Calculated properties

Cl at the Σ11 (332)[11̄0] symmetric tilt grain boundary in bcc Mo, one solute atom per 0.93 nm²
functional: DFT-PBEsol
remark: only its sign in r2SCAN was checked against measurements
change in ideal work of separation per segregant atom, Rice-Wang thermodynamic model, segregant at its most favourable site on either fracture surface (negative if embrittling): -4.35 eV

V_O with 2 added H near the a-Al₂O₃/a-InGa₃Zn₂O₈ interface, 2.6 Å into the amorphous InGa3Zn2O8 from interface 1
functional: hybrid DFT (HSE06)
remark: one site in one model; the glass itself may hold the carrier; the passivant doesn't stay bonded at the defect; includes a wider rearrangement of the stack; an unsure charge correction; its depth differs with its charge; this method missed its lab check
E_t − E_v (+4/+2), a-InGa₃Zn₂O₈: 2.40 eV

θ-TaN, tantalum-site palladium
functional: DFT-PBEsol
remark: not checked against measurements
lowest eigenvalue of the elastic dipole tensor (positive for lattice expansion): -4.4 eV
intermediate eigenvalue of the elastic dipole tensor (positive for lattice expansion): 4.8 eV
largest eigenvalue of the defect force-dipole tensor (positive when the defect expands the lattice): 4.8 eV

polar orthorhombic (Pca21) Hf0.5Zr0.5O2 with Gd on 6.25% of the cation sites, Ce on 3.12% of the cation sites and compensating vacancies on 1.56% of the O sites, stress-free, one quasi-random Zr15Hf14Gd2CeO63 cell, single domain, axis 1 the long one and 3 along the polarization as counted from fluorite
functional: hybrid DFT (HSE06)
remark: not checked against measurements
33 component of the piezoelectric strain tensor d: -1.5 pm/V
31 component of the piezoelectric strain tensor d: -3.2 pm/V
32 component of the piezoelectric strain tensor d: -2.2 pm/V
15 component of the piezoelectric strain tensor d: -2.9 pm/V
24 component of the piezoelectric strain tensor d: 7.0 pm/V
effective piezoelectric coefficient d33,f of a clamped film along c: -3.11 pm/V